| Compound | Symmetry | Method | Bulk modulus K [GPa] |
|---|---|---|---|
| Mg3ZnO4 | Pm-3m | PBE+D3(BJ) | 161 |
| Ga4AlSbAs4 | R3m | SevenNet-0 (machine-learned potential) | 53 |
| TiNbO4 | P-421m | MACE-MPA-0 (machine-learned potential) | 195 |
| CuAlSiSe4 | Aem2 | PET-OMAD-S (machine-learned potential) | 43 |